First-principles data

amorphous InGaZnO4, Zn atom (bonded to 4 O at 1.88 to 2.12 Å), defect-free, quenched sample 7
functional: LAK on r²SCAN geometries
remark: such values missed their lab check; a learned potential made the glass
quadrupole coupling C_Q of ⁶⁷Zn: 31.1 MHz

amorphous SiO₂ with 4.1 OH/nm², phenol adsorbed, 1.45 nm² of surface per supercell
functional: r²SCAN+rVV10
remark: not checked against measurements; one patch of a glass that a learned potential made; the reference surface relaxed to a lower form; the slab has a lower form
molecular adsorption energy (negative if bound): -1.14 eV